Computed values

InTiSBr<sub>5</sub> (P-1) was studied in r2SCAN+rVV10, where its calculated band gap equals 1.86 eV.
Within r2SCAN meta-GGA, LaScAu (Pnma) is found to have a calculated band gap of 0.00 eV.
Within HSE06 hybrid DFT, PaCF (P6<sub>3</sub>mc) is found to have a calculated band gap of 1.45 eV.
ThPa9 (P4/nmm) was studied in DFT (PBEsol), where its calculated band gap equals 0.00 eV.